Computed values

NiFeO3 (space group No. 2) | r2SCAN+U | formation energy: -1.27 eV per atom
Zr3N4 (space group R-3) | DFT-PBE | magnetic moment: 0.00 μB per atom
Th3CoIr2Ga3 (space group No. 189), spin polarisation off | DFT-r2SCAN | volume: 20.0 Å³ per atom
FeCo3P4 (space group No. 26) | DFT-PBE | volume: 11.4 Å³ per atom
Lu3GaO6 (space group P21/c) | DFT-r2SCAN | formation energy: -3.34 eV per atom
EuTa3N5 (space group Cmcm) | DFT-r2SCAN | magnetic moment: 0.72 μB per atom
TlMnHI2 (space group No. 123) | r2SCAN+U+rVV10 | volume: 27.3 Å³ per atom
MnNi4P (space group No. 156) | DFT-r2SCAN | density: 7.83 g/cm³ | energy above competing phases: 131 meV/atom | cohesive energy: 4.48 eV/atom | states at Fermi level: 0.43 per eV per atom
U2C2As (space group No. 12) | DFT-r2SCAN | formation energy: -0.65 eV per atom
Li6LuSb3 (space group R-3m), gap: HSE06, wavelength: 589, thickness: 500 | r2SCAN+rVV10 with independent particles and HSE06's gap | electronic permittivity by independent particles: 11.15
chalcopyrite-type CuPN2 | DFT-r2SCAN | formation energy: -0.23 eV per atom
AcTh2H6 (space group I4/mmm) | r2SCAN+rVV10 | calculated band gap: 0.00 eV
FeAl3O6 (space group No. 155) | r2SCAN+U | formation energy: -2.95 eV per atom
RbBaCrO4 (space group No. 40) | r2SCAN+U | magnetic moment: 0.14 μB per atom
Bi2VO5 (space group No. 44) | r2SCAN+U | magnetic moment: 0.00 μB per atom
ZnCl2 (space group No. 62) | DFT-r2SCAN | magnetic moment: 0.00 μB per atom
K5Mo3Re8O31 (space group No. 38) | DFT-r2SCAN | volume: 12.3 Å³ per atom
MnMo(BO3)2 (space group No. 148) | r2SCAN+U | largest atomic moment: 4.30 μB | magnetisation: 0.35 T
RaRhO3 (space group P63/mmc), double counting: following, kelvin: 600 | PBEsol+DMFT at 600 K, paramagnetic | paramagnet's gap by DMFT: 0.0 eV | mass enhancement by DMFT: 1.2 | electronic heat capacity coefficient γ by DMFT, per formula unit: 13.0 mJ/(mol K²) | paramagnet's largest lasting local moment along one axis by DMFT: 0.2 μB | largest instantaneous local moment along one axis by DMFT: 1.36 μB
TlCuF4 (space group No. 140) | DFT-r2SCAN | largest atomic moment: 1.11 μB | magnetisation: 0.00 T | lead of parallel spins over the best other order: -169 meV per magnetic atom
FeNi3B2 (space group Fmm2) | DFT-r2SCAN | shear modulus: 107 GPa | Young's modulus: 282 GPa
CsZnP (space group No. 194) | DFT-HSE06 | calculated least direct gap: 1.48 eV
orthorhombic AgGaSe2 | DFT-PBE | density: 5.40 g/cm³ | cohesive energy: 3.05 eV/atom; vs experiment: AgGaSe2 (I-42d): density 5.71 g/cm³ (single crystal), cohesive energy 3.651 eV per atom (mass spectrometry)
LaYAl2O6 (space group Pmn21) | DFT-PBE | volume: 10.9 Å³ per atom
LiTbHg5 (space group No. 119) | a learned potential, which relaxed it where DFT didn't | volume, as a learned potential alone relaxes it: 20.96 Å³ per atom | formation energy, as a learned potential alone relaxes it: -0.350 eV per atom | energy above rivals, as a learned potential alone relaxes it: 63 meV per atom
HgCdAsBr (space group Pmma) | r2SCAN+rVV10 | density: 6.38 g/cm³ | energy above competing phases: 27 meV/atom | cohesive energy: 2.07 eV/atom
K4Ag2O (space group No. 139) | DFT-r2SCAN | density: 2.71 g/cm³ | cohesive energy: 2.12 eV/atom
Li4Ta2O7 (space group No. 99) | DFT-r2SCAN | density: 5.56 g/cm³ | energy above competing phases: 186 meV/atom | cohesive energy: 5.85 eV/atom
LiGaSe2 (space group No. 122) | DFT-r2SCAN | magnetic moment: 0.00 μB per atom
CrSCl (space group No. 216) | r2SCAN+rVV10 | density: 3.29 g/cm³ | energy above competing phases: 24 meV/atom | cohesive energy: 3.98 eV/atom
Sc2OCl (space group No. 164) | r2SCAN+rVV10 | volume: 16.4 Å³ per atom
TiB (space group No. 141) | DFT-r2SCAN | density: 4.61 g/cm³ | energy above competing phases: 32 meV/atom | cohesive energy: 6.30 eV/atom | states at Fermi level: 0.43 per eV per atom; vs experiment: TiB (Pnma): density 4.57 g/cm³, cohesive energy 279 kcal/mol, or 6.05 eV per atom (298 K)